LDA run on (11-20)-oriented trigonal Ge3Si surface (space group P3m1), H-terminated 9.9 Å slab finished: electron affinity = 3.1 eV